With r²SCAN + T-matrix and Boltzmann transport, we obtain for Pt_In in rhombohedral indium gallium zinc oxide in #160 (ordered structure, charge state +1, phonon-carrier scattering neglected, defect concentration 1×10²⁰ cm⁻³, directionally averaged) (remark: this method missed its lab check on dopants that give free carriers; the defect's scattering is probably a little low; the real, disordered material conducts heat much less well) a lattice thermal conductivity κL at 300 K including only the force-constant perturbation of the defect of 22.8 W/(m·K).
With PBEsol (partly with r²SCAN force constants) + T-matrix and Boltzmann transport, we obtain for Sc_Si in beta-silicon nitride (defects of charge -1, no scattering by free electrons or holes, mean over crystal directions) (remark: the same calculation in r2SCAN missed its lab check on dopants that give free carriers; the defect's scattering is probably a little low; rough, as it's largely extrapolated to long waves; this method makes the pure crystal's conductivity far too high) a κL at 300 K with 1 × 10²¹ defects/cm³ of 25.2 W/(m·K).
With PBEsol (partly with r²SCAN force constants) + T-matrix and Boltzmann transport, we obtain for F_O in rutile tin dioxide in #136 (+1 charge state, 1 × 10²⁰ defects per cm³, excluding phonon scattering by free carriers) (remark: the same calculation in r2SCAN missed its lab check on dopants that give free carriers; the defect's scattering is probably a little low) a phonon thermal conductivity normal to the c-axis at 300 K of 30.6 W/(m·K) and a lattice thermal conductivity along the c axis at 300 K of 44.5 W/(m·K).
With PBEsol (partly with r²SCAN force constants) + T-matrix and Boltzmann transport, we obtain for Na_i in 3C-silicon carbide in #216 (+1 charge state, 1 × 10²⁰ defects per cm³, excluding phonon scattering by free carriers) (remark: the same calculation in r2SCAN missed its lab check on dopants that give free carriers; the defect's scattering is probably a little low; may not be converged in the phonon mesh) a κ_lat at 300 K with defect-induced IFC changes alone (defect mass set to zero) of 289 W/(m·K).
Calculations on O_As in zinc-blende aluminum arsenide (q = +1, O relaxed off-site, no electron–phonon scattering) with r²SCAN + T-matrix and Boltzmann transport (remark: this method missed its lab check on dopants that give free carriers; the defect's scattering is probably a little low) yield a lattice contribution to the thermal conductivity at 300 K with 1 × 10¹⁷ defects per cm³ of 100 W/(m·K), a 300 K lattice thermal conductivity at a defect density of 1E18 cm-3 of 96.6 W/(m·K), a phononic thermal conductivity at 300 K with 1 × 10¹⁹ defects per cubic centimetre of 74.4 W/(m·K), a lattice thermal conductivity at 300 K for a defect concentration of 1 × 10²⁰ cm⁻³ of 32.8 W/(m·K) and a κL at 300 K with 1 × 10²¹ defects/cm³ of 11.5 W/(m·K).
Calculations on Cl_C in cubic diamond (carbon) (charge state +2, 1 unpaired electron, free-carrier scattering neglected) with PBEsol (partly with r²SCAN force constants) + T-matrix and Boltzmann transport (remark: the same calculation in r2SCAN missed its lab check on dopants that give free carriers; leaves out scattering by the defect's spin or reorientation; from a small supercell, whose images affect the defect strongly; the force constants are rough) yield a lattice contribution to the thermal conductivity at 300 K with 1 × 10¹⁷ defects per cm³ of 2290 W/(m·K), a 300 K lattice thermal conductivity at a defect density of 1E18 cm-3 of 2080 W/(m·K), a phononic thermal conductivity at 300 K with 1 × 10¹⁹ defects per cubic centimetre of 1310 W/(m·K) and a lattice thermal conductivity at 300 K for a defect concentration of 1 × 10²⁰ cm⁻³ of 434 W/(m·K).
With r²SCAN + T-matrix and Boltzmann transport, we obtain for H_i in alpha-beryllium oxide (-1 charge state, 1 × 10²⁰ defects per cm³, excluding phonon scattering by free carriers) (remark: this method missed its lab check on dopants that give free carriers; the defect's scattering is probably a little low) a phonon thermal conductivity normal to the c-axis at 300 K of 188 W/(m·K) and a lattice thermal conductivity along the c axis at 300 K of 196 W/(m·K).
With HSE06 (partly with r²SCAN force constants) + T-matrix and Boltzmann transport, we obtain for C_Sb in gallium antimonide-I (-1 charge state, 1 × 10²⁰ defects per cm³, excluding phonon scattering by free carriers) (remark: the same calculation in r2SCAN missed its lab check on dopants that give free carriers) a lattice thermal conductivity at 300 K with defect scattering from the mass difference only of 29.6 W/(m·K).